InCuSb2 (indium copper antimonide) (P2/m, monoclinic), in the InAuSb2 lattice by optB88-vdW → density of states within about 0.2 eV of the Fermi energy 0.503 states/eV per atom
intermetallic Zr5Zn (P-62m, hexagonal) by r2SCAN+SOC → density of states within about 0.2 eV of the Fermi energy 0.847 states/eV per atom